[DFT-r2SCAN] Zr2PdAuGa2 in #164, P-3m1 chemical order, 38% hetero-pairs (remark: doubtful: it includes the strain energy of another functional's geometry): enthalpy of formation = -0.72 eV per atom
[DFT-HSE06] Sr3Pd3Ga2Sn in #46 (remark: doubtful: it includes the strain energy of another functional's geometry): enthalpy of formation = -0.72 eV per atom
[DFT-PBEsol] LaScAg2Cd2Sb4 in #156: enthalpy of formation = -0.41 eV per atom
[DFT-HSE06] K4Cu2AsSb in #38: enthalpy of formation = -0.42 eV per atom
[vdW-DF2] SrCu3Ge4O12 in #204: enthalpy of formation = -1.56 eV per atom
[mBEEF] NbCo2Al3 in P4/mmm: enthalpy of formation = -0.58 eV per atom
[r²SCAN+rVV10] Ti6CoAg in #139: enthalpy of formation = 0.01 eV per atom
[MACE-MPA-0 (machine-learned potential)] Ti5Ni6Cu in #71: enthalpy of formation = -0.34 eV per atom
[r²SCAN+D3(BJ)] As8S9 in #166: enthalpy of formation = -0.11 eV per atom
[MS0] ordered Sn0.6Ge0.1Si0.3 in #160 (remark: doubtful: it includes the strain energy of another functional's geometry): enthalpy of formation = 0.18 eV per atom
[DFT-r2SCAN] BaSr3O3 in #44: enthalpy of formation = -2.35 eV per atom
[DFT-PBEsol] MoRuFe2 in #123 (remark: not the ground state): enthalpy of formation = 0.04 eV per atom
[MACE-MPA-0 (machine-learned potential)] Co4Ag3Al in Cm: enthalpy of formation = 0.10 eV per atom
[RPA@PBEsol] Cr2Ir in #227 (remark: doubtful: it includes the strain energy of another functional's geometry): enthalpy of formation = -0.08 eV per atom
[SOGGA] KFeO3 in #148 (remark: doubtful: it includes the strain energy of another functional's geometry): enthalpy of formation = -1.32 eV per atom
[PET-OMAD-S (machine-learned potential)] Cd4Sb2Te in #139: enthalpy of formation = 0.29 eV per atom
[DFT-HSE06] MgLa2TiO6 in #148: enthalpy of formation = -3.45 eV per atom
[vdW-DF-cx] Ni4CuAl3 in #47: enthalpy of formation = -0.51 eV per atom
[DFT-PBEsol] Ni2PdCuSn4 in #164: enthalpy of formation = -0.30 eV per atom
[PET-OMat-S (machine-learned potential)] Ag2NiSn in P4/nmm: enthalpy of formation = -0.03 eV per atom
[DFT-r2SCAN] Mn2FeRh2CoAl2 in P-4m2 (remark: doubtful): enthalpy of formation = -0.50 eV per atom
[rSCAN] cubic titanium(IV) sulfide in #227: enthalpy of formation = -1.49 eV per atom [measured: TiS2 (α, P-3m1): formation enthalpy = -97.3 kcal/mol (298 K)]
[DFT-HSE06] Nb6MnAl in #200: enthalpy of formation = 0.09 eV per atom
[WC] Zr2PdNi3In2 in #115: enthalpy of formation = -0.50 eV per atom